YTa₂H₆ in I4/mmm was studied in DFT (PBEsol), where its formation enthalpy equals -0.41 eV per atom. Within r2SCAN meta-GGA, WRe₂B in Cmcm is found to have a ρ of 18.71 g/cm3, an energy relative to competing phases of -34 meV atom⁻¹, a cohesive energy E_c of 7.56 eV per atom and a density of states at the Fermi level of 0.43 per eV per atom.